First-principles data

| compound | space group | system | theory | remark | result |
|---|---|---|---|---|---|
| Hg2TeS | #123 | - | r2SCAN | doubtful | density of states within about 0.2 eV of the Fermi level 0.586 states/eV per atom; mean Fermi velocity 5.540 10⁵ m/s |
| niobium phosphide (NbP) | #187 | - | revPBE | - | density of states within about 0.2 eV of the Fermi level 0.265 states/eV per atom; mean Fermi velocity 3.078 10⁵ m/s; energy relative to the I41md structure 8.62 meV/atom |
| CoCu | #187 | -0.8% uniaxial strain along [11-20] | PBEsol | - | density of states within about 0.2 eV of the Fermi level 1.029 states/eV per atom; mean Fermi velocity 3.147 10⁵ m/s; spin polarisation near the Fermi level -67.84 %; largest spin moment on one atom 1.689 μB; energy relative to the unstrained cell 0.688 meV/atom |
| RhCu | #65 | - | PBE | - | density of states within about 0.2 eV of the Fermi level 1.300 states/eV per atom; mean Fermi velocity 3.395 10⁵ m/s |
| hexagonal nickel antimonide | - | +2% biaxial strain in the (0001) plane | rSCAN | - | density of states within about 0.2 eV of the Fermi level 0.528 states/eV per atom; mean Fermi velocity 5.941 10⁵ m/s; energy relative to the unstrained cell 9.231 meV/atom; mean in-plane stress, positive in tension 3.909 GPa |
| rutile tantalum dioxide | #136 | at 6 GPa | LDA (VWN) | - | density of states within about 0.2 eV of the Fermi level 0.386 states/eV per atom |
| InV2CoH6 | Amm2 | - | r2SCAN+rVV10 | - | density of states within about 0.2 eV of the Fermi level 0.398 states/eV per atom |
| ZrNiSi2 | #31 | -1.5% biaxial strain in the (010) plane, other dimensions held | SCAN | - | density of states within about 0.2 eV of the Fermi level 0.263 states/eV per atom |
| Ga3AlN2P2 | #8 | -0.8% uniaxial strain along [010] | LDA | - | density of states within about 0.2 eV of the Fermi level 0.038 states/eV per atom; energy relative to the unstrained cell 0.615 meV/atom; uniaxial stress, positive in tension -1.457 GPa |
| Mn2CoAu | P4/mmm | +5.4% shear strain between [110] and [001] | PBEsol | not the ground state | density of states within about 0.2 eV of the Fermi level 0.527 states/eV per atom; mean Fermi velocity 4.405 10⁵ m/s; spin polarisation near the Fermi level -15.38 %; largest spin moment on one atom 3.365 μB; energy relative to the unstrained cell 13.78 meV/atom; shear stress 6.003 GPa |
| Co2SSe | #99 | - | LDA | - | density of states within about 0.2 eV of the Fermi level 1.174 states/eV per atom; mean Fermi velocity 2.194 10⁵ m/s; spin polarisation near the Fermi level 6.60 %; largest spin moment on one atom 0.069 μB |
| W3GaN | #221 | - | PBEsol | - | density of states within about 0.2 eV of the Fermi level 0.484 states/eV per atom |
| tungsten disulfide (WS2) | #164 | - | r2SCAN+rVV10 | - | density of states within about 0.2 eV of the Fermi level 0.364 states/eV per atom |
| Ti4C3N | #221 | -1.5% uniaxial strain along [001] | PBE+D2 | - | density of states within about 0.2 eV of the Fermi level 0.223 states/eV per atom; energy relative to the unstrained cell 3.725 meV/atom; uniaxial stress, positive in tension -8.052 GPa |
| CdHgAsCl | P3m1 | - | LDA | - | density of states within about 0.2 eV of the Fermi level 0.145 states/eV per atom |
| L10 NiZn | - | - | r2SCAN | - | density of states within about 0.2 eV of the Fermi level 0.287 states/eV per atom; mean Fermi velocity 7.848 10⁵ m/s |
| Nb3Mo3CoAg | #146 | -0.75% biaxial strain in the (0001) plane | PBE | - | density of states within about 0.2 eV of the Fermi level 1.135 states/eV per atom; spin polarisation near the Fermi level 10.27 %; largest spin moment on one atom 0.959 μB; energy relative to the unstrained cell 1.526 meV/atom; mean in-plane stress, positive in tension -1.848 GPa |
| AgGaHf2O6 | P4/mmm | - | PBEsol | - | density of states within about 0.2 eV of the Fermi level 0.440 states/eV per atom |
| HfPtSe2Te2 | #6 | - | LDA | - | density of states within about 0.2 eV of the Fermi level 0.250 states/eV per atom |
| TaRhCo2 | #123 | +0.75% biaxial strain in the (100) plane | PBEsol | - | density of states within about 0.2 eV of the Fermi level 0.860 states/eV per atom; mean Fermi velocity 3.025 10⁵ m/s; energy relative to the unstrained cell 1.715 meV/atom; mean in-plane stress, positive in tension 3.050 GPa |
| LiOsCa2O6 | #225 | - | PBEsol | - | density of states within about 0.2 eV of the Fermi level 0.398 states/eV per atom |
| Ba2ZrNbO6 | #123 | - | LDA | - | density of states within about 0.2 eV of the Fermi level 0.226 states/eV per atom |
| Pt6GeSb | #107 | - | PBE | - | density of states within about 0.2 eV of the Fermi level 0.688 states/eV per atom |
| MnFeSi | #194 | - | PBE | - | density of states within about 0.2 eV of the Fermi level 0.684 states/eV per atom; spin polarisation near the Fermi level -10.64 %; largest spin moment on one atom 2.106 μB |